First-principles data

BLYP gives Mg4Zn3O7 (space group R-3m) (R-3m order with 14% unlike pairs) a formation energy of -2.30 eV per atom.
PET-OMat-S (machine-learned potential) gives Ge2La2N2PdPt (space group P-4m2, no. 115) a formation energy of -0.97 eV per atom.